First-principles data

Q: What does r2SCAN+rVV10 give for an isolated slab of 10 cation layers cleaved from bulk rutile GeO2 (P42/mnm) along the (001) plane (2×2 lateral supercell (A = 78 Å²), top and bottom surfaces each carrying 4 H2O) (remark: not checked against measurements)?
A: The effective coordination number in cation layer 1 (counted from the surface, mean of both faces) is 4.8, the effective coordination number in cation layer 2 (counted from the surface, mean of both faces) is 5.9, the effective coordination number in cation layer 3 (counted from the surface, mean of both faces) is 6.0, the effective coordination number in cation layer 4 (counted from the surface, mean of both faces) is 6.0 and the effective coordination number in cation layer 5 (counted from the surface, mean of both faces) is 6.0.